Simulation summary

Task: estimate the r2SCAN result for an N DB with two Si back bonds near the Si3N4/Al0.25Ga0.75N interfaces on the polar faces (a-Si3N4, 5.3 Å from interface 1 on metal-polar Al0.25Ga0.75N(0001)) (remark: one site in one model; the same calculation in HSE06 missed its lab check).
Answer: transition level above valence band of Al0.25Ga0.75N (+1/0) 1.17 eV and transition level above valence band of Al0.25Ga0.75N (0/-1) 1.60 eV

Q: What does TASK give for Al on Si's site near the interface of SiO2 on the polar faces of Al0.25Ga0.75N (1.7 Å into the amorphous SiO2 from interface 1, the metal face, (0001), of Al0.25Ga0.75N against SiO2, at a site bonded to 4 O) (remark: one site in one model; one charge is only metastable; involves a charge at which the stack's own anions bond to each other; the same calculation in HSE06 missed its lab check)?
A: The transition level above valence band of Al0.25Ga0.75N (+1/0) is -0.26 eV.